DFT results

WCoAl [P3112], (0001) surface, 10.7 Å film by DFT-PBE => density of states within about 0.2 eV of the Fermi energy 0.633 states/eV per atom
(11-20) TiWCN surface [P3m1], 7.2 Å film by DFT-PBEsol => density of states within about 0.2 eV of the Fermi energy 0.551 states/eV per atom
(0001) hcp copper surface [P6₃/mmc], 6.3 Å film by vdW-DF-cx (remark: doubtful) => density of states within about 0.2 eV of the Fermi energy 0.358 states/eV per atom
triiron aluminide (Fe₃Al) [Fm-3m] by DFT-PBE => density of states within about 0.2 eV of the Fermi energy 0.902 states/eV per atom, avg. Fermi velocity vF 2.546 10⁵ m/s, DOS spin polarization near EF -48.11 %, maximum local spin moment 2.393 Bohr magnetons [experiment: ordered moment = 2.14 μB (ordered bcc, for Fe, Fe site with eight Fe neighbours)]
Hf₂CSi [Pmn2₁] by DFT-r2SCAN => density of states within about 0.2 eV of the Fermi energy 0.411 states/eV per atom
MgZrRuGa [F-43m] by DFT-PBEsol => density of states within about 0.2 eV of the Fermi energy 0.610 states/eV per atom, avg. Fermi velocity vF 4.433 10⁵ m/s, shear modulus (VRH average) 41.33 GPa, polycrystalline Young's modulus (Hill) 112.2 GPa, elastic tensor component C11 156.7 GPa, elastic tensor component C12 119.0 GPa
(1 0 0) Ti₄MoN₅ surface [C2/m], 17.2 Å film by DFT-PBEsol => density of states within about 0.2 eV of the Fermi energy 0.383 states/eV per atom
ordered InTe₀.₅Se₀.₅ [P4/mmm] by DFT-r2SCAN => density of states within about 0.2 eV of the Fermi energy 0.395 states/eV per atom, avg. Fermi velocity vF 9.008 10⁵ m/s
B1 scandium nitride by PW91 => density of states within about 0.2 eV of the Fermi energy 0.021 states/eV per atom
AuSn4, (001) film, about 10 Å thick, with Sb for the outermost Sn by rev-vdW-DF2 => density of states within about 0.2 eV of the Fermi energy 0.374 states/eV per atom
(0 1 0) TiWAsP surface [Imm2], 8.3 Å film by DFT-PBEsol => density of states within about 0.2 eV of the Fermi energy 0.558 states/eV per atom
(1 1 0) Heusler TiFe₂Sn surface, 4.2 Å film by DFT-r2SCAN (remark: doubtful) => density of states within about 0.2 eV of the Fermi energy 0.911 states/eV per atom, DOS spin polarization near EF -38.06 %, maximum local spin moment 2.528 Bohr magnetons
(1 0 0) Ag₂CuSb surface [Pmn2₁], 9.2 Å film by PBE+D4 => density of states within about 0.2 eV of the Fermi energy 0.183 states/eV per atom
RuIr₂NiAl₄ [R-3m] by DFT-r2SCAN => density of states within about 0.2 eV of the Fermi energy 0.440 states/eV per atom
Fe₂PBr [P4mm] by DFT (LDA) => density of states within about 0.2 eV of the Fermi energy 0.712 states/eV per atom, avg. Fermi velocity vF 2.522 10⁵ m/s, DOS spin polarization near EF -27.40 %, maximum local spin moment 2.149 Bohr magnetons
(1 0 0) PdNiGeSi surface [Pmn2₁], 3.4 Å film by DFT-PBE => density of states within about 0.2 eV of the Fermi energy 0.538 states/eV per atom